First-principles data

Formula  Symmetry  Case  Theory  Remark  Result
HfF4(100) facet  -  ligand transfer F* + Ti(NMe2)4 → NMe2* + TiF(NMe2)3, which hands NMe2 to a top Hf atom (originally bonded to 6 F), surface area of 1.52 nm² per cell  rev-vdW-DF2//r²SCAN+rVV10  not checked against measurements  energy of the most strongly bound state found (relative to the separated reactants) -2.15 eV; reaction energy (from the most strongly bound state found to the separated products) 1.62 eV
wurtzite GaN  P63mc  As on N's site next to Ca on Ga's site, charge 0, spin 1/2, about C3v symmetry, nucleus: N with 3 Ga at 1.88 to 1.91 Å and 1 Ca at 2.19 Å, 3.52 Å from the atom with the most spin, mean of 3 alike  HSE06  -  principal ¹⁴N hyperfine value (smallest in size) 0.41 MHz; principal ¹⁴N hyperfine value (middle in size) 0.44 MHz; principal ¹⁴N hyperfine value (largest in size) 3.66 MHz; core-polarization part of the isotropic ¹⁴N hyperfine coupling -0.96 MHz
the reaction Ru(CH2CHCHCH2)(PhEt)* → Ru(CH2CHCHCH2)* + PhEt* on Ru(0001) precovered with 5.0 O per nm²  -  1.59 nm² cell, PhEt: ethylbenzene  rev-vdW-DF2  this method missed its lab check on clean surfaces' barriers; a pose with a barely broken bond is lower; an adsorbed state may be short-lived  activation barrier from the adsorbed reactant 0.14 eV
α-cristobalite SiO2(101) surface with 4.9 single silanol groups per nm²  -  band of the Si-O stretch of OH bonded to Hf and Si (one mode per cell) at the reacting site after the step O-HfCl3* + MeNH2 → O-HfCl2(NHMe)* + HCl (earlier: HfCl4 binds at O-H and loses Cl as HCl), in-plane cell area of 1.6 nm²  rev-vdW-DF2  the product may have lower forms  mean length of the stretching bonds 1.685 Å
P substituting for Ni at the (111) twin boundary in MnP-type NiSi  -  0.88 solute atoms per nm²  PBEsol + Landauer transport  the same calculation in r2SCAN missed its lab check on pure metals' clean boundaries; may not be converged  specific resistance added to the clean boundary's -0.11 fΩ m²; specific resistance 1.36 fΩ m²; mean electron reflection probability 45.8 %; Landauer conductance per area 0.3370 ×10¹⁵ S/m²
single W atom adsorbed at an A-type, square-microfaceted step of Re(0001)  -  -  r²SCAN+rVV10  -  energy at the step's foot relative to the terrace -1.205 eV
a shorted capacitor of polar (Pca21) Hf0.5Zr0.5O2 (001) between N-ended TiN(111) electrodes  -  8 cation planes thick, ordered alloy, rock-salt TiN strained to fit the film, abrupt single-domain model, polarization counted from cubic fluorite, with 1/2 O added for each outermost cation at its top interface, polarized toward the top interface  PBEsol on r²SCAN+rVV10 geometries  not checked against measurements; an electrode reconstructed  out-of-plane electric field in the film (negative if it opposes the polarization) 2.2 MV/cm
bare, unpassivated (-111) surface of the monoclinic polymorph of HfO2  -  C atom (in CH3Cl2Si; bonded to 3 H and Si) of reacted SiMeCl3 (split into CH3Cl2Si (on Hf and O) and Cl (on Hf)), surface coverage 0.76 nm⁻²  r²SCAN ΔSCF on r²SCAN+rVV10 geometries  its lab check passed, but had no case like this; other products may be lower  core-level C 1s binding energy (from the vacuum level of the adsorbate-free surface, calibrated to one measured line) 290.14 eV
F/W(110) at a coverage of 4.7 atoms/nm²  -  recoil ejection of WF from the surface, recoil of 11.75 eV along the outward normal given to the entire WF group with the ligands it shares with neighbours, 10 W–W, 1 W–F and 1 F–W surface bonds, W 1.52 Å beneath the top atom, cell area 0.85 nm², 0 K, one trajectory  r²SCAN molecular dynamics  -  kinetic energy of the WF along the normal (at 175.04 fs) 1.01 eV; kinetic energy of the WF along the normal (at 233.88 fs) 0.52 eV
non-bridging O bonded to one Al, replaced by Cl, near the interface of a-Al2O3 on single-layer MoS2  -  within non-crystalline Al2O3, 0.3 Å from interface no. 2  HISS  one site in one model; shallow levels aren't counted; includes a wider rearrangement of the stack  stable charge across the gap of monolayer MoS2 0.00 e
hydroxylated (0001) slab of wurtzite ZnO (bridging OH: 5.6 nm⁻²)  -  surface Zn atom (bonded to 4 O; 1.3 Å below the adsorbate-free surface's top heavy atom) beside the adsorbed product of the step O-H* + Sn(OMe)4 → O-Sn(OMe)3* + MeOH, surface coverage 0.92 nm⁻²  r²SCAN on r²SCAN+rVV10 geometries  the slab has an unscreened polarization field; the product may have lower forms  Bader charge of Zn (ground state) 1.29 e; Bader charge of Zn (with the core hole, counting its charge) 1.85 e
4H-SiC(0001), with one H on each top Si atom, after replacing 6.1 H per nm² by I  -  removal of one surface atom as CI4(g), 0.98 nm² cell  rev-vdW-DF2//r²SCAN+rVV10  not checked against measurements; an upper bound; on the hexagonally stacked one of this polytype's two terraces  removal energy (at the easiest site found, with any ligands taken from the surface) 11.71 eV
dissociation of adsorbed Rh(CH2CHCH2)(CO)2 into adsorbed Rh(CH2CHCH)(CO)2 and H on H-precovered Rh(111) (9.9 H atoms per nm²)  -  in-plane cell area 1.01 nm²  rev-vdW-DF2  the barrier may be too high, as the path starts above the reactants' lowest state  C-H distance in the transition state (breaking bond) 1.61 Å; magnitude of the transition state's imaginary frequency (rigid slab) 757 cm-1; net Bader charge on the adsorbate in the transition state -0.39 e; zero-point correction to the forward barrier -0.17 eV
one adsorbed Zn atom at an A-type step (square, {100}-like step face) on Zn(0001)  -  -  transition-state theory on RPBE with r²SCAN+rVV10's prefactor  the same calculation in r2SCAN+rVV10 missed its lab check on barriers  rate per path of hopping along the step's foot (25 °C) 1.3e+10 s⁻¹; rate per path of hopping along the step's foot (100 °C) 3.8e+10 s⁻¹; rate per path of hopping along the step's foot (250 °C) 1.3e+11 s⁻¹
amorphous InZnO_x (In/Zn = 1/5)  -  O atom (bonded to 2 In and 2 Zn; 3.89 Å from the defect) at interstitial H (charge -1; as a hydroxyl; nearest metals Zn at 2.4 Å, Zn at 2.4 Å, In at 2.6 Å, Zn at 2.7 Å and In at 2.9 Å)  r2SCAN  such values missed their lab check; a learned potential made the glass; it may ionize in a larger cell; metals trap two of the electrons, and in HSE06 such forms are almost never as stable as charge +1  quadrupole coupling C_Q of ¹⁷O 4.79 MHz; field-gradient asymmetry η 0.54
cubic BAs  F-43m  Ca on B's site  G0W0@r²SCAN + r²SCAN relaxation energies  not converged with the cell's size; not checked against measurements  transition level above valence band (+1/0) 0.48 eV; transition level above valence band (0/-1) 0.86 eV